bare (111)-oriented iridium surface, surface Ir atom (bonded to 9 Ir, and to O of the adsorbate; 0.1 Å above the adsorbate-free surface's top heavy atom; one of 2 alike) beside the adsorbed product of the step H2O → OH* + H* (H2O dissociates at a bond to H), areal coverage of 0.98 per square nanometer
functional: PBEsol ΔSCF on r2SCAN+rVV10 geometries
remark: the product may have lower forms
core-level Ir 4f7/2 binding energy (from the Fermi level, calibrated to one measured line): 60.61 eV
core-level Ir 4f7/2 binding-energy shift (relative to the substrate's own line): -0.20 eV